r2SCAN with semicore states gives an O atom (bonded to 3 In and 1 Ga at 2.03 to 2.65 Å) in amorphous InGaO_x (In/Ga = 2/1) (defect-free quenched configuration #3) (remark: such values missed their lab check; a learned potential made the glass) a quadrupole coupling C_Q of ¹⁷O of 4.20 MHz.
HISS predicts that F occupying the oxygen site in underdense a-InGaZnO4 (ρ = 5.53 g cm⁻³) (on O site, pre-defect bond distances 1.91 Å to Ga and 2.01/2.03/2.19 Å to Zn) (remark: a learned potential made the glass; not checked against measurements; one site in one model) has a Fermi level, counted upwards from the conduction band minimum, at which the ion takes two electrons and parts into a neutral O vacancy and a distant ion (charge +1) of 0.21 eV.
transition-state theory with Eckart tunneling on r2SCAN-D4//ωB97X-D3(BJ) gives the gas-phase ligand exchange ReF6 + SiH2Cl2 → ReHF5 + SiHCl2F (remark: not checked against measurements; strong spin-orbit coupling is left out) a log10 of the rate constant in cm³ molecule⁻¹ s⁻¹ (100 °C, high-pressure limit) of -25.0, a log10 of the rate constant in cm³ molecule⁻¹ s⁻¹ (200 °C, high-pressure limit) of -22.8, a log10 of the rate constant in cm³ molecule⁻¹ s⁻¹ (300 °C, high-pressure limit) of -21.4 and a log10 of the rate constant in cm³ molecule⁻¹ s⁻¹ (400 °C, high-pressure limit) of -20.4.
rev-vdW-DF2 predicts that the reaction Ti(CH3)(Cp)* → Ti(CH3)* + (Cp)* on Si/Ti-terminated Ti5Si3(0001) (remark: the saddle has no imaginary mode on a rigid slab; the program warned about an electronic state) has a Ti-C distance in the transition state (breaking bond) of 2.65 Å, a net Bader charge on the adsorbate in the transition state of -0.71 e and a zero-point correction to the forward barrier of -0.02 eV.
r2SCAN+rVV10 predicts that SiH2I2 adsorbed on bare Ni(111) (coverage 1.20 per nm², intact) (remark: this method missed its lab check; at best metastable, as a reacted form is lower in r2SCAN+rVV10) has an adsorption energy (negative if bound) of -1.21 eV.
LAK on r2SCAN geometries gives Ge:Mg (Fd-3m, [Mg] = 6.8×10²⁰ cm⁻³, 1.56% of Ge sites) (periodically doped with neutral impurities, r2SCAN cell parameters from before doping, excluding SOC, CB edge read at the L point) (remark: not checked against measurements) a shift of the valence band edge on doping (aligned at the host's cores) of 0.223 eV, a spectral weight kept by the valence band edge of 84 %, a share of the valence band edge on Mg of 1.5 %, a shift of the conduction band edge on doping (aligned at the host's cores) of 0.073 eV, a spectral weight kept by the conduction band edge of 91 % and a share of the conduction band edge on Mg of 0.1 %.
PBEsol on rescaled r2SCAN geometries predicts that a freestanding 1.12 nm thick membrane with (101) surface orientation, made of Mo2N (I41/amd) (18 atomic planes, both surfaces truncated at the Mo plane 0.94 Å above the next Mo/N plane) (remark: this method missed its lab check on elements' work functions) has a work function of 3.98 eV.
r2SCAN on HSE06 geometries predicts that the Sr-Li pair (Sr_Hf–Li_i) in monoclinic HfO2 (P21/c) (charge 0, spin 1/2, about C1 symmetry, nucleus: O with 1 Li at 2.01 Å, 2 Hf at 2.02 to 2.10 Å, 1 O at 2.11 Å and 1 Sr at 2.46 Å, 2.11 Å from the atom with the most spin) (remark: this charge is never the stable one; in a test radical the isotropic part was over 25% off the all-electron value) has an isotropic ¹⁷O hyperfine coupling a of -77.6 MHz and an axial ¹⁷O hyperfine coupling b (A∥ = a + 2b) of -69.4 MHz.
transition-state theory on r2SCAN+rVV10 predicts that the reaction O-Ta(NtBu)(NEt2)2* + H2O → O-Ta(NtBu)(NEt2)(OH)* + HNEt2 (co-reactant's ligand exchange; following O-H* + Ta(NtBu)(NEt2)3 → O-Ta(NtBu)(NEt2)2* + HNEt2; the grafted Ta is bonded to one O and two OH of the surface) on hydroxylated Al2O3(0001) of the α phase, with 15.3 bridging OH groups per nm² (slab area 1.37 nm² per cell) (remark: this method missed its lab check on barriers; a higher saddle may lie on the way; a lower path may exist) has a log10 of the rate constant of crossing the barrier in s⁻¹ (from the adsorbed state, 300 °C) of 1.2 and a log10 of the rate constant of crossing the barrier in s⁻¹ (from the adsorbed state, 400 °C) of 2.9.
RPBE-D3//r2SCAN+rVV10 predicts that MoF6 adsorbed on GaN(0001) with OH on 3/4 of the top Ga atoms and H2O on the remaining 1/4 (non-dissociative adsorption, θ = 0.95 nm⁻²) (remark: not checked against measurements; partly dissociated, with a bond stretched by over 18%; the slab has an unscreened polarization field; the surface is metastable, as it has a lower form; at best metastable, as a reacted form is lower in r2SCAN+rVV10; a bond of the surface opens) has an adsorption energy (negative if bound) of -0.50 eV.
HSE06 predicts that interstitial H near the interface of HfO2 on In-terminated InAs(001) (7.1 Å into the InAs from interface 2, the lower cation-terminated (001) face of InAs against HfO2, bonded to 1 As at charge +1, bonded to 1 In at charge -1) (remark: one site in one model; its depth differs with its charge) has a net spin moment (charge state -1) of 0.00 μB, a length of the H atom's shortest bond, to In (charge state -1) of 1.894 Å and an intrinsic atomic orbital (IAO) charge of the H atom (charge state -1) of -0.23 e.
rev-vdW-DF2 on r2SCAN+rVV10 geometries gives Pb adatom on freestanding 1H-MoS2 (monolayer) with one Mo atom substituted by Nb (remark: not checked against measurements) a barrier to pass through the sheet from where it lands of 7.84 eV.
optB88-vdW//rev-vdW-DF2 gives the surface reaction C5H5* + O* → cyclo[CCHCHCHCH]* + OH* over Pt(111) (remark: not checked against measurements) a reaction energy (each species adsorbed separately) of 0.85 eV.
r2SCAN-D4//ωB97X-D3(BJ) gives the reactant complex of the gas-phase ligand exchange Hf(N(CH3)2)3Cp + Zn(C2H5)2 → Hf(N(CH3)2)2(C2H5)Cp + Zn(N(CH3)2)(C2H5) (2S+1 = 1) (remark: not checked against measurements) an enthalpy at 298 K relative to the separated reactants of -38.7 kJ/mol.
r2SCAN with a full core hole predicts that an O atom (of a hydroxyl; neighbours In at 2.18 Å (which has 6 O), In at 2.19 Å (6 O); H at 0.970 Å; 0.97 Å from the defect) at interstitial H (charge +1; as a hydroxyl; nearest metals In at 2.7 Å, In at 2.8 Å, Zn at 2.9 Å, Zn at 2.9 Å and Ga at 3.1 Å) in amorphous In-Ga-Zn-O (In:Ga:Zn = 1:1:2) (broadening width 1 eV, energies corrected to reproduce the experimental peak in ZnO) (remark: not checked against measurements; a learned potential made the glass) has a peak cross-section of the O K-edge absorption (1st of 3 peaks) of 1.21 Mb, a peak cross-section of the O K-edge absorption (2nd of 3 peaks) of 0.97 Mb and a peak cross-section of the O K-edge absorption (3rd of 3 peaks) of 0.49 Mb.
r2SCAN gives an O atom (of a hydroxyl; neighbours Zn at 1.91 Å (which has 4 O), In at 2.16 Å (5 O), In at 2.17 Å (6 O); H at 1.073 Å; 1.07 Å from the defect) at interstitial H (charge +1; as a hydroxyl; nearest metals Zn at 2.4 Å, Zn at 2.5 Å, In at 2.6 Å, In at 2.7 Å and In at 2.7 Å) in amorphous InZnO_x (In/Zn = 1/3) (remark: such values missed their lab check; a learned potential made the glass) a quadrupole coupling C_Q of ¹⁷O of 2.22 MHz and a field-gradient asymmetry η of 0.22.